First-principles data

* Cd₅Hg₃SSeTe₆ [P1]: DFT (PBE) energy of mixing ΔE_mix (reference states: Cd₈SSeTe₆ and Hg₈SSeTe₆, both in space group Pmm2) -0.635 meV/atom